Computed values

Crystal  Space group  Theory  Result
RbK2CdBr5  I4/mcm  r²SCAN+rVV10  electron effective mass m* 0.48 m0
Mg2Ni2Ta2O9  P-3c1  r²SCAN+U  basal-plane hole effective mass 5.8 m0; c-axis hole effective mass 12 m0
Ba2Au3Zn4In  P-4m2  r²SCAN  Ba 5d contribution to N(E_F) in states per eV per Ba atom 0.87; Au 5d contribution to N(E_F) in states per eV per Au atom 0.058; Zn 3d contribution to N(E_F) in states per eV per Zn atom 0.006; In 5s contribution to N(E_F) in states per eV per In atom 0.054; In 5p contribution to N(E_F) in states per eV per In atom 0.75
HfNi2Cu  I4/mmm  r²SCAN  interband imaginary permittivity ε″ at 0.5 eV 1.4; interband imaginary permittivity ε″ at 0.75 eV 7.4; interband imaginary permittivity ε″ at 1 eV 19; interband imaginary permittivity ε″ at 1.25 eV 33; interband imaginary permittivity ε″ at 1.5 eV 26; interband imaginary permittivity ε″ at 2 eV 26
Ca8Ni2Zn  Cm  r²SCAN  main component V_zz of the EFG tensor at Ni -1.95 ×10²¹ V/m²; quadrupole asymmetry parameter for nickel 0.38; Ni quadrupolar coupling constant C_Q (absolute value) 7.63 MHz; highest-frequency Ni NQR line 3.91 MHz; main component V_zz of the EFG tensor at Zn -1.86 ×10²¹ V/m²; quadrupole asymmetry parameter for zinc 0.80
CsHIBr  Pm  r²SCAN+rVV10 shifted to the HSE06 gap  589 nm refractive index along an indicatrix axis inclined at 36° to a 1.63; refractive index along the b axis at 589 nm 1.65; 589 nm refractive index for polarization 46° off the c-axis 2.01
Eu2MoO4(AsO4)  I-4  r²SCAN  net magnetization 0.96 T; spin polarization at E_F 100 %
La2Au3ZnSn4  P-4m2  r²SCAN  main component V_zz of the EFG tensor at La 5.03 ×10²¹ V/m²; quadrupole asymmetry parameter for lanthanum 0.11; La quadrupolar coupling constant C_Q (absolute value) 25.1 MHz; highest-frequency La NQR line 5.37 MHz; main component V_zz of the EFG tensor at Zn -4.33 ×10²¹ V/m²; quadrupole asymmetry parameter for zinc 0.00
Mg6NiPd5  Cmmm  r²SCAN  elastic stiffness C11 156 GPa; elastic stiffness C12 57.0 GPa; elastic stiffness C13 97.1 GPa; elastic stiffness C22 156 GPa; elastic stiffness C23 96.5 GPa; elastic stiffness C33 115 GPa
Pd2Au7  P-31m  r²SCAN  interband imaginary permittivity ε″ at 3 eV 9.1; interband imaginary permittivity ε″ at 5 eV 4.9
MgAg2Ga2  R-3m  r²SCAN  400–700 nm absorption cross section per volume of a sphere in water in the small-particle limit 8.0 μm²/μm³; 700–1350 nm absorption cross section per volume of a sphere in water in the small-particle limit 3.7 μm²/μm³
CsRbB2Cl8  P-3  r²SCAN+rVV10  m*_DOS (electrons) 0.46 m0; N_c at 300 K 7.8e+18 per cm³; energy separation to the next conduction band 0.41 eV; hole mass 9.3 m0; DOS effective mass m*_DOS (holes) 15 m0; effective density of states in the valence band at 300 K 1.4e+21 per cm³
In2CrCl4  I4/mmm  r²SCAN+U+rVV10  interband imaginary permittivity ε″ at 0.5 eV 1.2; interband imaginary permittivity ε″ at 0.75 eV 2.0; interband imaginary permittivity ε″ at 1 eV 1.9; interband imaginary permittivity ε″ at 1.25 eV 0.90; interband imaginary permittivity ε″ at 1.5 eV 0.45; interband imaginary permittivity ε″ at 2 eV 0.48
GdPtAl  Pnma  r²SCAN  magnetic moment 0.0 μB/atom
NiFe2I6Br2  P-3  r²SCAN+U+rVV10 shifted to the HSE06 gap  n(E ⊥ c) at 589 nm 2.93; refractive index at 589 nm for light polarized along c 2.71
Hg2SnGeAs4  I-4  r²SCAN+rVV10  wavelength of the reflectance dip 540 nm; R_min at the reflectivity dip 37 %
Li2NpS3  C2/m  r²SCAN shifted to the HSE06 gap  refractive index n for 589 nm light polarised normal to (001) 2.42; refractive index for 589 nm light polarised at an angle of 24° to the b-axis 2.57; 589 nm refractive index along an indicatrix axis inclined at 24° to a 2.61
Zr2Pt9Ag  P4/mmm  r²SCAN  calculated band gap in the presence of spin-orbit coupling 0.00 eV
LaCuGe3  P2/m  r²SCAN  electron occupation of the 4s subshell per germanium atom 1.4; occupied Ge 4s band center relative to the Fermi level -8.85 eV; electron occupation of the 4p subshell per germanium atom 2.8; occupied Ge 4p band center relative to the Fermi level -3.33 eV
Li3MnV(PO4)3  P-1  r²SCAN+U  magnetic moment 0.0 μB/atom
Rb3K3SrI8  R-3m  r²SCAN+rVV10  formation energy per atom -1.7 eV atom⁻¹
RuCuZnGa  F-43m  r²SCAN  distance between the nearest copper and zinc atoms 2.57 Å; distance between the nearest ruthenium and gallium atoms 2.57 Å; distance between the nearest ruthenium and zinc atoms 2.57 Å
Ni9Ga2Sn  P4/mmm  r²SCAN  calculated band gap 0.0 eV
CsNaOsCl6  C2  r²SCAN+rVV10  formation energy per atom -1.4 eV atom⁻¹